First-principles data

## (102) Ag3Sb surface (space group No. 59)
DFT-r2SCAN results
workfunction: 4.24 eV

## Cr³⁺ center in Rb2NaGaF6 under 3 GPa of external pressure
Our DFT code and PySCF (periodic CASCI) results
⁴A_2 → ²E transition energy: 1.950 eV
⁴T_2 vertical excitation energy: 1.885 eV
emission photon energy: 1.497 eV

## GaN:Mg ([Mg] = 10^19 cm⁻³, growth temperature 750 °C, anion share 0.7)
Our DFT code (r²SCAN) results
EF(300 K): 0.130 eV
acceptor depth: 0.218 eV

## calcium hydrogen phosphate (space group No. 9)
DFT-r2SCAN results
formation energy per atom: -2.57 eV atom⁻¹
experiment: CaHPO4 (P-1): formation enthalpy -1814.4 kJ/mol (single crystal, 298 K)

## Zr3GeO8 (space group No. 121)
DFT-r2SCAN results
net magnetization: 0.00 Bohr magnetons per atom

## Bi9Zn2Br9 (space group P321)
DFT-r2SCAN results
formation energy per atom: -0.51 eV atom⁻¹

## Ni2TmSi2 (space group No. 139)
DFT-r2SCAN results
formation energy per atom: -0.88 eV atom⁻¹

## (010) silicon carbide surface (space group No. 58)
G0W0 from r²SCAN, with the vacuum from r²SCAN results
IP (G0W0, most stable surface): 6.69 eV
electron affinity from one-shot GW: 3.07 eV
experiment: SiC (4H, P63mc): electron affinity 3.2 eV; SiC (cubic, F-43m): ionisation energy 7 eV (photoemission threshold)

## crystal of BAs with beryllium doping of 10^19.2 per cm³, thermally annealed at 900 °C following 900 °C growth at anion share 0.2 under hydrogen at 10^−2 bar
HSE06 (33% exact exchange in cubic BN) with charge corrections results
acceptor depth: 0.0488 eV

## RuNiYGe2 (space group No. 119)
DFT-r2SCAN results
volume per atom: 16.7 Å3/atom

## In2LiS3I (space group No. 8)
DFT-HSE06 results
calculated electronic band gap: 2.28 eV

## CuTiGe2 (space group No. 139)
DFT-r2SCAN results
calculated electronic band gap: 0.00 eV